Computed values

| formula | space group | system | method | result |
|---|---|---|---|---|
| CuGeAsTe | R3m | oxygen interstitial defect | r²SCAN+rVV10 | binding energy E_b of one inserted O atom 1.78 eV; ΔV_rel(O_i) -2.4 Å^3; O-induced change in net cell magnetic moment (one atom added) 0.00 μ_B |
| (112) ordered Ta0.125Nb0.875 surface | I4/mmm | - | r²SCAN | electron work function 3.9 eV |
| intermetallic RuSn | Pm-3m | - | r²SCAN | modulus of elasticity in shear 67 GPa; elastic modulus (E) 180 GPa |
| intermetallic Y2ThCo | Pnma | - | r²SCAN | modulus of elasticity in shear 28 GPa; elastic modulus (E) 72 GPa |
| hexagonal C40 titanium disilicide | - | dilute-limit Mo incorporation | r²SCAN | E_sol(Mo_Ti) -1.67 eV; enthalpy of solution of Mo substituting for Ti at the solubility limit -0.26 eV; change in supercell volume on replacing one titanium atom with molybdenum -2.9 Å^3 |
| Hf2CoGe2 | C2/m | (010) surface | the study of adsorption in HSE06 (starting from r²SCAN's structures) | E_ad of O using HSE06 -3.367 eV |
| holmium palladium silicide (HoPd5Si) | P4/mmm | (111) surface plane | r²SCAN | electron work function 4.3 eV |
| Cd16Zn16TeSe31 | Imm2 | - | HSEsol | volumetric mass density 5.59 g/cc; E_hull (compound itself excluded from the hull) 16 meV per atom |
| cesium silver niobium telluride (Cs2AgNbTe4) | Fddd | - | r²SCAN+rVV10 | net spin moment 0.0 μ_B/atom |
| (100) ordered MgTe0.75S0.25 surface | Pmm2 | - | r²SCAN+rVV10 | surface formation energy 0.5 J/m^2 |
| nickel platinum oxide (NiPt3O6) | Cmmm | - | r²SCAN+U+rVV10 | theoretical lowest direct bandgap 0.51 eV |
| copper cadmium gallium oxide (Cu16Cd7GaO32) | I-4 | - | r²SCAN+U | net spin moment 0.0 μ_B/atom |